WFe₂AuN [P4/mmm, #123] was studied in PET-OMat-S (machine-learned potential) (remark: not the ground state; without LO-TO splitting), where its highest-frequency Γ mode without LO–TO splitting equals 601 cm^-1. Re₂CrMn₃ [R3̄m, #166] was studied in r²SCAN (remark: without LO-TO splitting), where its highest-frequency Γ mode without LO–TO splitting equals 322 cm^-1. Within rev-vdW-DF2, HfSnSe₄ [P3̄m1, #164] (biaxially strained by +2% in the (0001) plane, cell otherwise fixed) (remark: without LO-TO splitting) is found to have a highest-frequency Γ mode without LO–TO splitting of 243 cm^-1. Li₂MgCdBi₂ [P4̄m2, #115] was studied in r²SCAN (remark: without LO-TO splitting), where its highest-frequency Γ mode without LO–TO splitting equals 305 cm^-1.